SrHfB2C2 (P-3m1), neutral Sr vacancy, 24-atom cell, from the pure elements; PET-OMAD-S (machine-learned potential); defect formation enthalpy ΔHf -0.85 eV
CN2Nb2Ta (P3m1), neutral Nb-on-Ta antisite defect (site 2 of 2), 48-atom supercell, referenced to the pure elements; DFT-HSE06 (remark: doubtful: it includes the strain energy of another functional's geometry); defect formation enthalpy ΔHf -0.06 eV
Zr7TaC4N4 (Pm), neutral O interstitial, 32-atom cell, from the pure elements; DFT-r2SCAN; defect formation enthalpy ΔHf -0.49 eV
AlHf2Pt2Sb (Fdd2), neutral Hf-on-Pt antisite defect, 24-atom supercell, referenced to the pure elements; GAM; defect formation enthalpy ΔHf 5.95 eV
RuTi2W (P4/mmm), neutral vacancy on the W sublattice, 32-atom supercell, referenced to the pure elements; DFT-HSE06 (remark: doubtful: it includes the strain energy of another functional's geometry); defect formation enthalpy ΔHf 2.77 eV
TiNbW4N6 (Pmm2), neutral Ti vacancy, 48-atom cell, from the pure elements; PET-MAD-S 1.6 (machine-learned potential); defect formation enthalpy ΔHf 1.66 eV
Al3B2As5 (Cm), neutral B vacancy, 30-atom cell, from the pure elements; DFT-PBEsol; defect formation enthalpy ΔHf 1.37 eV
Mo6IrCu (Pm-3), neutral Mo vacancy, 32-atom cell, from the pure elements; DFT-HSE06 (remark: doubtful: it includes the strain energy of another functional's geometry); defect formation enthalpy ΔHf 2.51 eV
CaPd3Au (Imma), neutral Au interstitial, 30-atom cell, from the pure elements; DFT-r2SCAN (remark: doubtful: the cell, or its vacuum, may be too small for this result); defect formation enthalpy ΔHf 0.59 eV
MgSn2 (R32), neutral vacancy on the Sn sublattice (next to 6 Mg and 6 Sn), 24-atom host supercell, Sn-rich regime; PET-OMat-S (machine-learned potential); defect formation enthalpy ΔHf 0.68 eV
ZrTi2PdO (I4/mcm), neutral Zr-on-Pd antisite, 30-atom cell, from the pure elements; DFT-HSE06 (remark: doubtful: it includes the strain energy of another functional's geometry); defect formation enthalpy ΔHf 2.60 eV
Nb2PdS6 (C2/m), neutral Pd-on-S antisite defect (site 2 of 3), 27-atom supercell, referenced to the pure elements; rVV10; defect formation enthalpy ΔHf 1.71 eV
Sn2Ge3SeTe4 (Cm), neutral Te vacancy (site 1 of 4), 30-atom cell, from the pure elements; DFT-HSE06 (remark: doubtful: it includes the strain energy of another functional's geometry); defect formation enthalpy ΔHf 2.74 eV
Al2S3 (I4_1md), neutral Al-on-S antisite defect (2-fold site), 40-atom host supercell, S-rich regime; DFT (LDA) (remark: doubtful: it includes the strain energy of another functional's geometry); defect formation enthalpy ΔHf 7.16 eV
ordered MoS1.75Te0.25 (P3m1), neutral vacancy on the S sublattice (site 4 of 7), 36-atom supercell, referenced to the pure elements; rVV10; defect formation enthalpy ΔHf 3.14 eV
PtSnTa6 (Pm-3), neutral Pt-on-Sn antisite defect, 32-atom supercell, referenced to the pure elements; MS1; defect formation enthalpy ΔHf -1.98 eV